We ran RPBE//rev-vdW-DF2 on the reaction CH3CH2NHCH3* → CH3CHNHCH3* + H* on Rh(111) and found that its activation energy from the adsorbed reactant is 0.76 eV and its transition-state energy relative to the gas-phase reactant is 0.50 eV.
When the reaction CH3C(C)NC* → CH3CC* + CN* on Al/Co-terminated CoAl(110) is calculated with harmonic transition-state theory on optB88-vdW//rev-vdW-DF2 (remark: the same calculation in rev-vdW-DF2 missed its lab check on barriers), the log10 of the site-normalized backward rate constant in s⁻¹ at unit coverages, 300 °C is 3.6.
When the N_{Al} defect in w-aluminum nitride (charge +1, spin 1/2, about Cs symmetry, nucleus: N with 1 N at 1.45 Å and 3 Al at 1.98 to 2.09 Å, 1.45 Å from the atom with the most spin, mean of 2 alike) is calculated with HSE06, the ¹⁴N isotropic hyperfine coupling constant is 1.83 MHz, the axial part b of the ¹⁴N hyperfine interaction (A∥ = a_iso + 2b) is 4.64 MHz, the ¹⁴N nuclear quadrupole coupling constant is 5.95 MHz, the asymmetry parameter η is 0.17, the site spin magnetisation (Voronoi-cell integration) is 0.070 electrons and the l = 0 projected spin population in the atom's PAW sphere is 0.001 electrons.
When pseudomorphic Cu/Mo(110) (1 ML coverage) is calculated with r2SCAN+rVV10, the work function Φ is 4.40 eV, the shortest adlayer–Mo(substrate) interatomic distance, first adlayer is 2.55 Å, the net atomic charge from Bader analysis, per first-layer atom is -0.18 e, the abs(ms) per atom in the topmost layer, Hirshfeld partitioning is 0.00 μ_B and the surface-layer d-band centre with respect to the Fermi level is -2.51 eV.
We ran r²SCAN on an In atom (neighbours O at 2.09, 2.14, 2.19, 2.19 and 2.64 Å; H at 1.85 Å; nearest metal In at 3.12 Å; 1.85 Å from the defect) at an O vacancy holding one H (charge +1; as H on metal; the missing O was bonded to 3 In; nearest metals In at 1.6 Å, In at 2.2 Å, In at 2.4 Å, In at 3.1 Å and In at 3.8 Å) in amorphous In2O3 (remark: such values missed their lab check, which had only other elements; a learned potential made the glass; includes a lasting rearrangement of the glass) and found that its ¹¹⁵In NMR quadrupolar coupling parameter C_Q is -210 MHz and its electric field gradient asymmetry parameter is 0.61.
We ran r²SCAN on interstitial H in amorphous In-Ga-Zn-O with an In:Ga:Zn atomic ratio of 4:2:3 (remark: a learned potential made the glass; not checked against measurements; the RPA puts such levels lower in energy; some of its traps are shallow in r2SCAN, and may ionise in a larger cell) and found that its standard deviation over samples of the +1/-1 transition level, between each charge's most stable site is 0.22 eV.
We ran HSE06 on Pd on Si's site in alpha-quartz SiO2 (P3221) (remark: less sure for a partly filled d or f shell; a charge may not be stable; the host's gap may be too narrow) and found that its E(-3/-4) - E_VBM is 7.56 eV and its E_CBM - E(-3/-4) is 0.26 eV.
When MoCl5 adsorbed on a full inhibitor layer of acetic acid (bound by AcOH → C2H3O2* + ½ H2; 5.6 per nm²), less one molecule per cell, on pristine (100) surface of TiN (slab cell with a surface area of 1.78 nm²) is calculated with rev-vdW-DF2//r2SCAN+rVV10 (remark: not checked against measurements), the E_ads of the molecule (negative = bound) is -2.80 eV.
We ran r2SCAN on r2SCAN+rVV10 geometries on intact adsorbed W(CO)6 on bare MgO(100) (coverage 0.71 per nm²) and found that its vacuum level with the adsorbate relative to that of the adsorbate-free surface is 1.06 eV.
When a Ga atom (with a share of the trapped electrons; neighbours O at 1.84, 1.89 and 1.90 Å; nearest metal In at 2.60 Å; 2.03 Å from the defect) at an O vacancy holding one H (charge -1; as H on metal; the missing O was bonded to 1 Ga and 3 Zn; nearest metals Zn at 2.0 Å, Ga at 2.0 Å, In at 2.1 Å, Zn at 2.8 Å and Ga at 2.9 Å) in InGaZnO4 quenched into the amorphous state at 3 K ps⁻¹ is calculated with LAK on r2SCAN geometries (remark: such values missed their lab check; a learned potential made the glass; metals trap two of the electrons, and in HSE06 such forms are almost never as stable as charge +1), the ⁷¹Ga quadrupole coupling C_Q (eQV_zz/h) is -17.3 MHz and the electric field gradient asymmetry parameter is 0.36.
When an isolated pair of neutral Al and Bi atoms (lowest electronic state found, the interaction energy over the bare nuclei's repulsion) is calculated with scalar-relativistic r2SCAN (remark: not checked against measurements), the screening function φ(0.25 Å) is 0.163, the screening function φ(0.3 Å) is 0.126, the screening function φ(0.35 Å) is 0.0993, the screening function φ(0.4 Å) is 0.0796, the screening function φ(0.45 Å) is 0.0641 and the screening function φ(0.5 Å) is 0.0520.
When WF6 adsorbed on a full inhibitor layer of bis(dimethylamino)dimethylsilane (bound by SiMe2(NMe2)2 + H* → SiC4H12N* + C2H7N; 1.8 per nm²), less one molecule per cell, on amorphous Al2O3 with 7.2 OH per nm² (1.11 nm² cell, gas at 10 Pa) is calculated with transition-state theory on r2SCAN+rVV10 (remark: not checked against measurements; one patch of a glass that a learned potential made; the slab has a lower form; with estimated vibrations), the base-10 logarithm of the equilibrium fractional coverage of the intact adsorbate at 400 °C, without reactions is -5.9.
We ran r2SCAN+rVV10 on the etch step (*Si)2(*SiH)SiH + HF(g) + H2O(g) → (*Si)2(*SiH)SiF + H2(g) + H2O(g) (HF replacing H, with H2O as the proton's relay) on H-terminated Si(100)-(2×1), one H per dimer atom (A = 1.18 nm² per surface cell) and found that its zero-point correction to the activation barrier from the adsorbed state is -0.08 eV, its ΔZPE of the transition state relative to the separated reactants is 0.10 eV, its ZPE correction to the coadsorption energy of the two reactant molecules before reaction is 0.17 eV and its ΔZPE of reaction (separated reactants → separated products) is -0.12 eV.
When GaN in the flat-layer P6_3/mmc-type hexagonal structure (planarity imposed), 50% of cation sites occupied by Sc (wz (0001) in-plane lattice, ε∥ = 0%, 1 SQS, Ga24Sc24N48) is calculated with HSE06 on r2SCAN+rVV10 geometries (remark: this method missed its lab check), the theoretical energy gap (counting any defect levels) is 2.5 eV.
We ran HSE06 on the C_{Si} defect in sinoite (disilicon dinitride oxide) (remark: this charge state isn't settled) and found that its nearest-neighbour C–N distance, charge state +1 is 1.38 Å, its distance of the C atom from the lattice site, charge +1 is 0.69 Å, its nearest-neighbour C–O distance, charge state 0 is 1.44 Å, its distance of the C atom from the lattice site, charge 0 is 0.09 Å, its nearest-neighbour C–O distance, charge state -2 is 1.42 Å and its distance of the C atom from the lattice site, charge -2 is 1.02 Å.
When one N atom on free-standing pristine monolayer h-BN is calculated with RPBE-D3(0) on r2SCAN+rVV10 geometries (remark: barely checked against measurements), the binding energy at the most stable site (relative to the free atom, positive if bound) is 0.42 eV and the energy relative to ½ N2 (at its deepest site) is 4.61 eV.
We ran r²SCAN on interstitial H in a stack of monoclinic HfO2(010) between TiN(001) electrodes with 3.7 more O per nm² (2.2 Å from the electrode's outer plane at interface 1, 9.4×10¹³ per cm²) (remark: one site in one model) and found that its ΔN_Bader of the electrode due to the defect (positive for electrons gained) is 0.48, its nearest-neighbor distance of the H atom, to O is 0.970 Å and its atoms-in-molecules (AIM) net charge on the hydrogen atom is 0.60 e.
When one triplet O2 molecule in amorphous SiBCN (hydrogen content 8 at.%, cell composition Si28B24N54C8H10) (most stable site in a single supercell, center 2.82 Å from the nearest unperturbed host atom, shortest guest–host distance d(O–H) = 2.57 Å) is calculated with PBE0-D3(BJ) on r2SCAN+rVV10 geometries (remark: not checked against measurements; the glass is a bond-switching model; the search can miss sites where the gas takes an electron or reacts), the dissolution energy (referenced to the free gas, negative if favorable) is -0.27 eV.
When a short-circuited TiB2(0001)/Hf0.5Zr0.5O2(001)/TiB2(0001) capacitor with a polar Pca2_1 film and B-terminated electrodes (film thickness 8 cation planes, chemically ordered alloy, AlB2-structured TiB2 strained in-plane to match the film, atomically sharp interfaces, single-domain state, P measured from cubic fluorite) is calculated with RPBE on r2SCAN+rVV10 geometries (remark: the same calculation in HSE06 missed its lab check), the Φn (P pointing away from the interface) is 1.92 eV, the electron injection barrier at the electrode to which the polarization points is 2.52 eV, the p-type Schottky barrier with polarisation pointing away from the interface is 2.30 eV and the Φp (P pointing toward the interface) is 1.70 eV.
When H2 adsorbed on a full inhibitor layer of pivalic acid (bound by tBuCOOH → C5H9O2* + ½ H2; 3.4 per nm²) on Cu(111) (clean surface) (slab cell with a surface area of 1.48 nm²) is calculated with RPBE//r2SCAN+rVV10 (remark: r2SCAN+rVV10 missed its lab check on layers' densities and losses), the E_ads of the molecule (negative = bound) is 0.24 eV.
When the fcc Ir(111) / Si-terminated fluorite CoSi2(111) junction (layers listed bottom to top, 13:7 commensurate supercell, up to 0.7% strain, close-packed directions misaligned by 5° between successive crystals) is calculated with r2SCAN + Landauer transport (remark: this method missed its lab check on sharp joins of pure metals; an idealized interface), the area-specific resistance is 1.44 fΩ m², the electron reflection coefficient R (mean), bottom Ir side incidence is 76.8 %, the R̄ for electrons incident from the upper CoSi2 is 47.6 % and the Landauer G/A is 0.4324 ×10¹⁵ S/m².
We ran ωB97M-V//ωB97X-D3(BJ) on the gas-phase dissociation Zn(OEt)⁻ → Zn + OEt⁻ (remark: not checked against measurements) and found that its E_diss at 0 K is 1.23 eV.
We ran PBEsol + harmonic transition-state theory on rescaled r2SCAN geometries and vibrations on diffusion of interstitial F in hafnium nitride (HfN) (Fm-3m, no. 225) (remark: not checked against measurements; most of the impurity would be trapped at vacancies, so a measured diffusivity would be lower) and found that its log10 of the diffusion coefficient in m²/s at 100 °C is -32.3, its log10 of the diffusion coefficient in m²/s at 400 °C is -20.7, its log10 of the diffusion coefficient in m²/s at 800 °C is -15.2, its apparent activation energy of the diffusion coefficient at 400 °C is 1.94 eV and its base-10 logarithm of the Arrhenius prefactor for diffusion in m²/s at 400 °C is -6.1.
When antimony-doped 3C-SiC (F-43m) with [Sb_Si] = 7.6×10²⁰ cm⁻³ (1.56% of that sublattice) (periodic charge-neutral doping, pristine r2SCAN lattice constants, SOC not included) is calculated with LAK on r2SCAN geometries (remark: not checked against measurements), the Fermi energy measured from the bottom of the conduction band for rigid filling of the undoped host bands with as many electrons is 0.410 eV and the electronic density of states at EF from the undoped band structure, rigidly filled with the same number of conduction electrons is 3e+21 per eV per cm³.